{"compound": "RhAl", "space_group": "Pm-3m", "system": "self-supporting film (orientation (110), thickness 2.32 nm), 11 atomic layers, 300 K, current along [1-10]", "method": "RPBE on rescaled r²SCAN geometries", "remark": "not checked against measurements", "ballistic conductance normalised to width [G₀/nm]": 10.7, "ballistic conductance per unit cross-sectional area [×10¹⁵ S/m²]": 0.354, "Sharvin conductance per unit area relative to the bulk value": 0.843, "conductivity normalised by its bulk value at the same constant τ": 0.739}
{"compound": "Mo", "space_group": "Im-3m", "system": "self-supporting film (orientation (100), thickness 1.1 nm), 7 atomic layers, 300 K, current along [011]", "method": "PBEsol + non-self-consistent spin-orbit coupling on rescaled r²SCAN geometries", "remark": "not checked against measurements; functionals differ widely on its moments", "G_ball/W (ΔE_F = -0.2 eV) [G₀/nm]": 10.4, "G_ball/W (ΔE_F = -0.1 eV) [G₀/nm]": 13.4, "G_ball/W (ΔE_F = +0.1 eV) [G₀/nm]": 14.0, "G_ball/W (ΔE_F = +0.2 eV) [G₀/nm]": 14.1}
{"compound": "MoSi2", "space_group": "I4/mmm", "system": "self-supporting film (orientation (001), thickness 1.17 nm), 9 atomic layers, both faces Si-terminated and cut 1.29 Å above the next Mo layer, with 9.7 H atoms/nm² adsorbed in an ordered layer on the top face, 300 K, current along [010]", "method": "r²SCAN", "remark": "not checked against measurements", "ballistic conductance normalised to width [G₀/nm]": 5.23, "ballistic conductance per unit cross-sectional area [×10¹⁵ S/m²]": 0.346, "Sharvin conductance per unit area relative to the bulk value": 3.19, "conductivity normalised by its bulk value at the same constant τ": 2.16, "ballistic conductance normalised by that of the bare film for the same transport direction": 1.54}
{"compound": "IrSi", "space_group": "Pnma", "system": "free-standing 1.11 nm thick (100) film, 12 atomic layers, both faces Si-terminated and cut 1.00 Å above the next Ir layer, 300 K, current along [010]", "method": "RPBE on rescaled r²SCAN geometries", "remark": "not checked against measurements", "G_ball/W (ΔE_F = -0.2 eV) [G₀/nm]": 8.89, "G_ball/W (ΔE_F = -0.1 eV) [G₀/nm]": 8.86, "G_ball/W (ΔE_F = +0.1 eV) [G₀/nm]": 8.97, "G_ball/W (ΔE_F = +0.2 eV) [G₀/nm]": 8.24}
{"compound": "CuAl2", "space_group": "I4/mcm", "system": "self-supporting film (orientation (110), thickness 2.26 nm), 21 atomic layers, both faces Al-terminated and cut 1.35 Å above the next Al layer, 300 K, current along [1-1-1]", "method": "r²SCAN", "remark": "not checked against measurements", "G_ball/W (ΔE_F = -0.2 eV) [G₀/nm]": 21.8, "G_ball/W (ΔE_F = -0.1 eV) [G₀/nm]": 21.6, "G_ball/W (ΔE_F = +0.1 eV) [G₀/nm]": 22.1, "G_ball/W (ΔE_F = +0.2 eV) [G₀/nm]": 21.3}
{"compound": "PtSi", "space_group": "Pnma", "system": "self-supporting film (orientation (100), thickness 1.12 nm), 16 atomic layers, both faces Si-terminated and cut 0.96 Å above the next Pt layer, 300 K, current along [001]", "method": "RPBE on rescaled r²SCAN geometries", "remark": "not checked against measurements", "ballistic conductance normalised to width [G₀/nm]": 3.51, "ballistic conductance per unit cross-sectional area [×10¹⁵ S/m²]": 0.239, "Sharvin conductance per unit area relative to the bulk value": 0.623, "conductivity normalised by its bulk value at the same constant τ": 0.387}
{"compound": "NiAl", "space_group": "Pm-3m", "system": "self-supporting film (orientation (111), thickness 1.07 nm), 13 atomic layers, both faces Al-terminated, with 7.1 Cl atoms/nm² adsorbed in an ordered layer on the top face, 300 K, current along [1-21]", "method": "r²SCAN", "remark": "not checked against measurements", "G_ball/W (ΔE_F = -0.2 eV) [G₀/nm]": 10.7, "G_ball/W (ΔE_F = -0.1 eV) [G₀/nm]": 8.93, "G_ball/W (ΔE_F = +0.1 eV) [G₀/nm]": 10.2, "G_ball/W (ΔE_F = +0.2 eV) [G₀/nm]": 9.52}
{"compound": "TaP", "space_group": "I41md", "system": "self-supporting film (orientation (112), thickness 0.65 nm), 6 atomic layers, unlike faces with the top one Ta-terminated, 300 K, current along [1-10]", "method": "RPBE on rescaled r²SCAN geometries", "remark": "not checked against measurements; functionals differ widely on its moments", "ballistic conductance normalised to width [G₀/nm]": 3.24, "ballistic conductance per unit cross-sectional area [×10¹⁵ S/m²]": 0.382, "Sharvin conductance per unit area relative to the bulk value": 7.17, "conductivity normalised by its bulk value at the same constant τ": 2.88, "ratio of majority-spin to total ballistic conductance [%]": 49}